Simulation summary

Crystal, Space group, Case, Theory, Result
Ag2CdGeS4, No. 33, -, r2SCAN, r.m.s. amplitude of vibration of germanium parallel to the a axis at 298 K 0.106 Å; rms displacement of Ge along the b axis at 298 K 0.108 Å; r.m.s. amplitude of thermal vibration of Ge along the c-axis at T = 298 K 0.105 Å; r.m.s. amplitude of vibration of sulfur parallel to the a axis at 298 K 0.135 Å; rms displacement of S along the b axis at 298 K 0.128 Å; r.m.s. amplitude of thermal vibration of S along the c-axis at T = 298 K 0.126 Å
RuIn3, P42/mnm, Ru 3d5/2 core level, HSE06, binding energy relative to the valence band maximum 277.40 eV
ZnSnAsP, I212121, -, r2SCAN, cV(298 K) 0.317 J/(g K)
Cs3Bi2Br9, P-3m1, holes, HSE06 with spin–orbit coupling, Seebeck coefficient at 600 K and a carrier concentration of 1e+18 cm⁻³ 650 uV/K; Seebeck coefficient at 600 K and a carrier concentration of 1e+19 cm⁻³ 452 uV/K; Seebeck coefficient at 600 K and a carrier concentration of 1e+20 cm⁻³ 254 uV/K; Seebeck coefficient at 600 K and a carrier concentration of 1e+21 cm⁻³ 57 uV/K
MnSiO3, No. 60, at 600 K, r2SCAN+U, phonon thermal conductivity along the a axis 1.1 W m-1 K-1; lattice contribution to the b-axis thermal conductivity 1.1 W m-1 K-1; c-axis lattice thermal conductivity 2.8 W m-1 K-1
ZrSe3, P21/m, -, HSE06 with spin–orbit coupling, relaxation-time-normalized electrical conductivity of the undoped crystal at 600 K 0.0013 ×10¹⁸ per Ω m s; relaxation-time-normalized electrical conductivity of the undoped crystal at 900 K 0.049 ×10¹⁸ per Ω m s
Ba3Co3(TeO6)(PO4)2, P321, -, r2SCAN+U and HSE06, "maximum squared thickness-shear coupling factor 8.2 %; maximum e31,f 0.69 C/m2; largest piezoelectric energy harvesting (PEH) figure of merit 5.4 GPa"
CaAl12O19, No. 186, -, r2SCAN, elastic stiffness C11 417 GPa; elastic stiffness C12 187 GPa; elastic stiffness C13 103 GPa; elastic stiffness C33 278 GPa; elastic stiffness C44 107 GPa